Simulation summary

Q: What does PBEsol give for HfFe₄Pd (space group F-43m, #216)?
A: The E_f is -0.24 eV per atom.

Q: What does MACE-MPA-0 (machine-learned potential) give for AgIn₂Sb (space group P4/mmm, #123)?
A: The E_f is 0.09 eV per atom.

Q: What does PET-MAD-S 1.6 (machine-learned potential) give for BeAu₂F₄ (space group I-42m, #121)?
A: The E_f is -1.73 eV per atom.

Task: estimate the r2SCAN result for ThCuSbO (space group P4/nmm, #129).
Answer: E_f -1.93 eV per atom

Task: estimate the r2SCAN result for Sc₂SbSe (space group R-3m, #166) (remark: doubtful: it includes the strain energy of another functional's geometry).
Answer: E_f -1.45 eV per atom

Task: estimate the MACE-MPA-0 (machine-learned potential) result for Fe₇Pt (space group Pmmm, #47).
Answer: E_f -0.03 eV per atom

Task: estimate the r2SCAN result for Cr₅Co (space group Cmmm, #65) (remark: doubtful).
Answer: E_f 0.08 eV per atom

Q: What does PBEsol+D3(BJ) give for InAlPAs (space group P3m1, #156)?
A: The E_f is -0.25 eV per atom.

Task: estimate the r2SCAN result for Au₂InAlSSe₃ (space group P1, #1).
Answer: E_f -0.57 eV per atom

Q: What does SCAN give for VRe (space group Imma, #74) (remark: doubtful: it includes the strain energy of another functional's geometry)?
A: The E_f is -0.47 eV per atom.

Q: What does r2SCAN give for Zr₂Ni₄GaSb (space group P-3m1, #164)?
A: The E_f is -0.60 eV per atom.

Q: What does HSE06 give for barium hexaboride (BaB₆) (space group Pm-3m, #221)?
A: The E_f is -0.46 eV per atom.
Experimentally, it has a formation enthalpy of -79.6 kcal/mol (298 K).

Q: What does rSCAN give for TaNiGa (space group F-43m) (remark: doubtful: it includes the strain energy of another functional's geometry)?
A: The E_f is -0.39 eV per atom.

Q: What does LDA give for Ca3IrO6 (space group Fm-3m) (remark: doubtful: it includes the strain energy of another functional's geometry)?
A: The E_f is -2.47 eV per atom.

Q: What does AM05 give for NiPd7Al8 (space group Cm) (remark: doubtful: it includes the strain energy of another functional's geometry)?
A: The E_f is -0.65 eV per atom.

Task: estimate the optB88-vdW result for Sc₆CN₂ (space group C2/m, #12) (remark: doubtful: it includes the strain energy of another functional's geometry).
Answer: E_f -1.21 eV per atom

Task: estimate the MS2 result for Sr₂Sc₂O₅ (space group P4/mmm, #123).
Answer: E_f -3.30 eV per atom

Task: estimate the r2SCAN result for Sn5C4O (space group R-3m).
Answer: E_f 0.80 eV per atom

Task: estimate the MACE-MPA-0 (machine-learned potential) result for TiMo₄Cu (space group F-43m, #216).
Answer: E_f 0.35 eV per atom

Q: What does BLYP give for HfCo₇ (space group P-6m2, #187) (remark: doubtful: it includes the strain energy of another functional's geometry)?
A: The E_f is 0.01 eV per atom.

Q: What does PET-OMAD-S (machine-learned potential) give for Ag₂Al (space group C2/c, #15)?
A: The E_f is -0.12 eV per atom.

Task: estimate the SCAN result for Ni3Ag (space group Pm-3m) (remark: doubtful: it includes the strain energy of another functional's geometry).
Answer: E_f 0.29 eV per atom

Q: What does PET-OMat-S (machine-learned potential) give for HfV₆Mn₂ (space group C2/m, #12)?
A: The E_f is -0.09 eV per atom.

Q: What does TPSS give for HfVO₄ (space group P-42₁m, #113) (remark: doubtful: it includes the strain energy of another functional's geometry)?
A: The E_f is -2.90 eV per atom.